Simulation summary

trigonal HgZnSeTe(11-20) [P3m1, No. 156] (6.4 Å slab) was studied in HISS, where its theoretical smallest direct gap equals 2.379 eV.

Within r2SCAN+SOC, Sn incorporated on the P sublattice (next to 1 Al and 3 Ga) in trigonal Ga<sub>7</sub>AlN<sub>6</sub>P<sub>2</sub> [P3m1, No. 156] (on 1 of 8 sublattice sites) (remark: doubtful: it includes the strain energy of another functional's geometry) is found to have a substitution energy of 2.81 eV.

Ba6Os2N6O [R-3] was studied in r²SCAN, where its lattice constant a equals 8.087 Å, its lattice constant c equals 17.30 Å, its density equals 6.629 g/cm³, its mean distance to the nearest neighbour equals 2.235 Å and its mean distance from Os to its 3 nearest neighbours equals 1.818 Å.

Within r²SCAN, Nb9Te16Se2 [Cm] (middle pair) is found to have a density of states within about 0.4 eV of the Fermi level of 0.443 states/eV per atom and an interaction energy of the pair (negative for attraction) of 0.229 eV.

The (001) surface of Cs2AgCl [Cmcm] (19.5 Å film) was studied in BEEF-vdW (remark: doubtful: it includes the strain energy of another functional's geometry), where its surface energy equals 0.18 J/m².

Within LDA, tetragonal ThOPo [P4/nmm, No. 129] is found to have a hole mass (harmonic mean over directions) of 0.281 m_e.

Within r²SCAN, a neutral Mg-on-Si antisite in tetragonal MgAg<sub>2</sub>SiS<sub>4</sub> [I-42m, No. 121] (32-atom supercell) (remark: doubtful: the moment doesn't fit the electron count, so bands are partly filled on this k-mesh) is found to have a net spin moment of the cell of 1.563 μB and a largest spin moment on one atom of 0.115 μB.

Within r²SCAN, a neutral C vacancy (site 1 of 2) in rhombohedral Ti<sub>5</sub>C<sub>4</sub>O [R-3m, No. 166] (40-atom supercell) is found to have a density of states within about 0.4 eV of the Fermi level of 0.338 states/eV per atom.

Within r²SCAN, N incorporated on the O sublattice (next to 2 Ti) in orthorhombic Ba<sub>3</sub>HfTi<sub>2</sub>O<sub>9</sub> [Amm2, No. 38] (x_N = 5.56%) is found to have a lattice constant a of 12.11 Å, a lattice constant b of 5.796 Å, a lattice constant c of 5.840 Å, a mean distance from the doped site to its 2 nearest neighbours of 2.036 Å and a change in volume per atom of 0.631 %.

rhombohedral V<sub>2</sub>Ta<sub>3</sub>Nb<sub>2</sub>C<sub>7</sub> [R3m, No. 160] was studied in HSE, where its formation energy equals -0.65 eV per atom.

Within r²SCAN, orthorhombic NiPtAl<sub>2</sub>O<sub>8</sub> [Pmmm, No. 47] is found to have a formation energy of -1.62 eV per atom.

Within PBEsol+U, tetragonal chromium(II) bromide(001) [P4<sub>2</sub>/mnm, No. 136] (3.7 Å slab) (remark: doubtful: it includes the strain energy of another functional's geometry) is found to have a surface energy of 0.24 J/m².

Sb incorporated on the Sn sublattice (site 2 of 2) in trigonal Sr<sub>9</sub>Sn<sub>3</sub>O<sub>2</sub> [P-3m1, No. 164] (on 1 of 6 sublattice sites) was studied in HSE, where its theoretical widest gap near the Fermi level equals 0.278 eV and its theoretical gap between filled and empty levels equals 0.000 eV.

Within LDA, Al substituting for Ge (site 5 of 8) in Sn3Ge8Si3 [Cm] (1 in 16) (remark: doubtful: it includes the strain energy of another functional's geometry) is found to have a substitution energy of 0.12 eV.

Within rev-vdW-DF2, the (110) surface of NaAlSe2 [I-42d] (7.0 Å film) is found to have a theoretical band gap of 2.42 eV.

Pd incorporated on the Ni sublattice (site 3 of 3) in monoclinic LaY<sub>2</sub>Ni<sub>9</sub> [C2/m, No. 12] (on 1 of 27 sublattice sites) was studied in r²SCAN, where its substitution energy equals -0.55 eV.

D022 TaNi<sub>3</sub>(100) (3.6 Å slab) was studied in r²SCAN, where its mean distance to the nearest neighbour equals 2.429 Å, its distance between the film's outermost nuclei equals 1.676 Å and its shortest distance between two atoms equals 2.425 Å.

Within HSE, monoclinic SrAg<sub>2</sub>Te<sub>2</sub>(001) [C2/c, No. 15] (6.8 Å slab) is found to have a theoretical smallest direct gap of 1.689 eV.

tetragonal BaYB<sub>12</sub> [P4/mmm, No. 123] was studied in AM05, where its density of states within about 0.4 eV of the Fermi level equals 0.070 states/eV per atom.

Within PET-MAD-S 1.6 (machine-learned potential), P substituting for C in tetragonal YC2 [I4/mmm] (1 in 16) is found to have a substitution energy of 0.43 eV.

Within MS-PBEl, Mg incorporated on the Na sublattice in cubic NaLaOsH<sub>6</sub> [F-43m, No. 216] (on 1 of 8 sublattice sites) (remark: doubtful: it includes the strain energy of another functional's geometry) is found to have a substitution energy of 1.45 eV.

Within HSE, monoclinic lanthanum diarsenide(001) [P2<sub>1</sub>/c, No. 14] (5.1 Å slab) is found to have a theoretical smallest direct gap of 0.521 eV.

Within GGA-PBEsol, Sr incorporated on the Sc sublattice in perovskite yttrium scandate (on 1 of 8 sublattice sites) is found to have a net spin moment of the cell of 1 μB and a largest spin moment on one atom of 0.216 μB.

Within GGA-PBEsol, tetragonal Co<sub>8</sub>Ga [I4/mmm, No. 139] is found to have a lattice constant a of 7.417 Å and a lattice constant c of 3.487 Å.

Within GGA-PBEsol, tetragonal HfGeS(100) [P4/nmm, No. 129] (5.4 Å slab) is found to have a theoretical band gap of 0.00 eV.

A neutral Sn vacancy in hexagonal Mg<sub>3</sub>Ir<sub>2</sub>RhSn<sub>3</sub> [P-62m, No. 189] (27-atom supercell, referenced to the pure elements) was studied in HSE (remark: doubtful: it includes the strain energy of another functional's geometry), where its formation energy equals 2.25 eV.

The (100) surface of BaAuIn2Ge [I4mm] (7.0 Å film) was studied in r²SCAN, where its work function equals 3.65 eV.

A (001) film of Sc2Ti2CBi2 (about 15 Å thick (on the ordered crystal's own axes)) was studied in GGA-PBEsol, where its lattice constant a equals 4.230 Å, its mean distance to the nearest neighbour equals 2.396 Å and its height between the outermost atoms equals 11.95 Å.

Ca substituting for Mg (next to 1 Al, 4 Cu and 8 Mg) in Mg2CuAl [P4mm] (1 in 16) was studied in PET-MAD-S 1.6 (machine-learned potential), where its substitution energy equals 0.24 eV.

A neutral Ga vacancy (site 1 of 2) in orthorhombic InGaSb<sub>2</sub> [C222, No. 21] (36-atom supercell, referenced to the pure elements) was studied in MS-PBEl (remark: doubtful: it includes the strain energy of another functional's geometry), where its formation energy equals 0.60 eV.

Within GGA-PBEsol, tetragonal NbVCo<sub>2</sub> [P4/mmm, No. 123] is found to have a density of states within about 0.4 eV of the Fermi level of 1.172 states/eV per atom, a spin polarisation near the Fermi level of 15.87 % and a largest spin moment on one atom of 0.363 μB.

Within HSE, neutral Li at an interstitial site in rhombohedral MgBiO<sub>3</sub> [R-3, No. 148] (70-atom supercell) (remark: doubtful: the run may have ended in a false, metastable or unconverged electronic or spin state) is found to have a theoretical widest gap near the Fermi level of 1.730 eV.